Simulation summary

Within DFT-r2SCAN, Mn2CaAs2 (space group P-3m1, trigonal) is found to have an E_form of -0.92 eV per atom.